Compound & Case & Method & Remark & In 1s binding energy shift without final-state effects, relative to the In average in the defect-free film [eV] & In 1s binding energy shift in the initial-state approximation, relative to the same atom without the defect [eV] \\
\hline
a-InGaZnO (In:Ga:Zn = 3:2:1) & In atom (bonded to 6 O; 3.75 Å from the defect) at an O vacancy holding two H (charge +2; as one H on metal and a hydroxyl; the missing O was bonded to 2 In and 2 Ga; nearest metals Ga at 1.7 Å, In at 2.3 Å, In at 2.4 Å, Ga at 2.6 Å and In at 3.5 Å) & r²SCAN & not checked against measurements; a learned potential made the glass; without the cell's charged background, about 0.2 eV higher per unit of positive charge; with the core hole its sign may differ & 0.41 & 0.02 \\